[HSE06] adatom of O on free-standing monolayer WS2 (2H) under 2% biaxial compression (remark: such values missed their lab check): (0/-1) acceptor level above the valence band = 2.71 eV, (0/-1) acceptor level below the conduction band = -0.16 eV, absolute (0/-1) transition level (vacuum level = 0) = -3.32 eV
[scalar-relativistic r2SCAN] isolated neutral Al–W diatomic system, lowest-energy state found, classical scattering from the repulsive branch, W incident on Al at rest, as a function of laboratory energy (remark: not checked against measurements): nuclear stopping cross-section S_n(E) at E = 781 eV = 679 eV Å², nuclear stopping cross-section S_n(E) at E = 2344 eV = 1230 eV Å², nuclear stopping cross-section S_n(E) at E = 7814 eV = 2100 eV Å², nuclear stopping cross-section S_n(E) at E = 23441 eV = 3190 eV Å²
[RPBE//r2SCAN+rVV10] H-passivated Si0.75Ge0.25(001)-(2×1) strained to the Si lattice constant (−1.0%), reaction H* + H* → H2(g) (recombinative desorption) at the two atoms of one dimer (Si-H and Si-H), 2.36 nm² supercell (remark: not checked against measurements; one random arrangement of the alloy): reaction energy with products at infinite separation = 1.79 eV, ΔE(ads. products), pre-desorption reaction energy = 1.80 eV, product desorption energy = -0.01 eV
[HISS] substitutional nitrogen impurity (N_O) in amorphous In-Ga-Zn-O of composition In:Ga:Zn = 4:1:1, O site, defect-free cell: d(O–Ga) = 2.00 Å, d(O–Zn) = 2.07 Å, d(O–In) = 2.27, 2.30 Å (remark: a learned potential made the glass; not checked against measurements, and a related check on crystals missed; a single hole may be bound too weakly; one site in one model; includes a lasting rearrangement of the glass): correlation energy U = -0.52 eV
[HSE06 on r2SCAN+rVV10 geometries] polar orthorhombic (Pca21) ZrO2 with Al on 6.25% of the cation sites and compensating vacancies on 1.56% of the O sites, (001) film at -2% biaxial strain, one quasi-random Zr30Al2O63 cell (remark: not checked against measurements): calculated band gap (counting any defect levels) = 5.20 eV
[HSE06 on r2SCAN geometries] amorphous InGaZnO4, O atom (bonded to 1 In, 1 Ga and 1 Zn; 2.42 Å from the defect) at interstitial H (charge +1; as a hydroxyl; nearest metals Ga at 2.4 Å, Zn at 2.5 Å, Zn at 2.7 Å, Zn at 2.8 Å and Ga at 3.0 Å) (remark: such values missed their lab check; a learned potential made the glass): ¹⁷O QCC (C_Q) = 5.49 MHz
[harmonic transition-state theory on optB88-vdW//rev-vdW-DF2] elementary step CH3CHC(O)CHCHCHC* + O* → CH2CHC(O)CHCHCHC* + OH* on Rh(111) (remark: the same calculation in rev-vdW-DF2 missed its lab check on barriers; the barrier may be too low, as DFT didn't follow the whole path): 200 °C forward rate constant per site at unit coverages, log10(k/s⁻¹) = 0.9, 300 °C forward rate constant per site at unit coverages, log10(k/s⁻¹) = 3.0, 400 °C forward rate constant per site at unit coverages, log10(k/s⁻¹) = 4.5, log10 k_b (s⁻¹ per site, unit coverages) at 300 °C = 5.1
[HSE06 on r2SCAN geometries] amorphous ternary oxide containing indium and zinc in a mole ratio of 2 to 1, hydroxyl's O at interstitial H (charge +1) (remark: such values missed their lab check; a learned potential made the glass; some sites include a lasting rearrangement of the glass): absolute value of C_Q(¹⁷O), averaged over 8 sites = 4.97 MHz, ¹⁷O NMR quadrupolar coupling magnitude abs(C_Q), lowest of 8 sites = 3.54 MHz, max abs(C_Q) of ¹⁷O over 8 sites = 5.80 MHz, SD (1σ) of abs(C_Q) for ¹⁷O over 8 sites = 0.76 MHz
[a mean-field microkinetic model on rev-vdW-DF2 (worse than guessing on published processes)] thermal atomic layer deposition of Mo on Mo(110) from Mo(CO)6 and H2, with Mo(CO)6 dosed first, doses: 10 Pa for 2 s then 100 Pa for 10 s, with 5 s purges (remark: this model missed its lab check; the model has no sink for the precursor's carbon, so any that stays limits growth; saturation is unsure, as dense layers rebuild the surface; unlimited, CVD-like growth from an endless supply of gas, with solid C favoured; the precursor alone deposits more if its residues can form a compound): net Mo growth per cycle at 300 °C = 15000 atoms/nm²
[r2SCAN] θ-CuAl2 with Ru substituted on Al sites at the (101)[010] symmetric tilt grain boundary, solute at the most compressed Al site of the GB, 1 atom per 0.92 nm² (remark: not checked against measurements; a lower structure of the clean boundary exists): solute segregation energy, referenced to a substitutional site in bulk CuAl2 (negative values favour segregation) = -0.53 eV
[HSE06 ΔSCF on r2SCAN geometries] amorphous Ga2O3, O atom (neighbours Ga at 1.83 Å (which has 4 O), Ga at 1.91 Å (5 O), Ga at 1.94 Å (5 O)), defect-free quenched configuration #3 (remark: not checked against measurements; a learned potential made the glass): O 1s binding energy relative to the average for oxygen in the defect-free film = -0.26 eV
[transition-state theory on rev-vdW-DF2//r2SCAN+rVV10] amorphous Si2N2O with 1.7 NH2, 3.4 OH and 3.4 NH per nm², reaction N-H* + B2H6 → N-B2H5* + H2, 1.18 nm² cell, gas at 10 Pa (remark: this method missed its lab check on sticking probabilities; a lower path may exist; its edge-sharing tetrahedra may be unusually reactive; one patch of a glass that a learned potential made; other bonds change too; the slab has a lower form; with estimated vibrations): log10 of the rate constant from the adsorbed state in s⁻¹ at 250 °C = 0.8
[r2SCAN on r2SCAN+rVV10 geometries] hydroxyl-covered monoclinic HfO2(-111) with OH densities of 2.3 nm⁻² (terminal) and 2.3 nm⁻² (bridging), surface O atom (bonded to 3 Hf, and to Ru of the adsorbate; 1.6 Å below the adsorbate-free surface's top heavy atom) beside the adsorbed product of the step O-H* + Ru(EtCp)(dmpd) → O-Ru(EtCp)* + Hdmpd (dmpd = 2,4-dimethylpentadienyl), surface coverage 0.76 nm⁻² (remark: the product may have lower forms): ground-state Bader charge of O = -1.27 e, Bader charge of O with the core hole (hole charge included) = -0.80 e
[r2SCAN on r2SCAN+rVV10 geometries] hydroxylated w-ZnO(0001) with a bridging OH coverage of 5.6 nm⁻², S atom (in CH3O3S; bonded to 3 O and C) of the adsorbed product of the step OH* + MeSO3H → O3SMe* + H2O, surface coverage 0.92 nm⁻² (remark: the slab has an unscreened polarization field; the product may have lower forms): ground-state Bader charge of S = 3.22 e, Bader charge of S with the core hole (hole charge included) = 2.37 e, Bader electron gain ΔN of the adsorbate in response to core ionization (overestimates the transferred charge) = 0.17
[PW6B95-D3(BJ)//ωB97X-D3(BJ)] intermediate of the gas-phase ligand exchange MoCp(CO)2(NO) + AlCl3 → MoCl(CO)2(NO) + AlCpCl2, spin singlet, original and newly formed bonds coexisting (remark: not checked against measurements): enthalpy change from the free reactants at 298 K = -30.3 kJ mol⁻¹
[PBE0-D3(BJ)] gaseous Te(NMe2): total dipole moment = 2.30 D, orbital energy of the HOMO = -5.75 eV, calculated HOMO/LUMO gap, ΔE_H-L = 2.91 eV, zero-point correction = 213.6 kJ mol⁻¹, standard-state entropy at 298 K = 331 J/(mol K), calculated harmonic wavenumber of the strongest IR absorption band = 3000 cm-1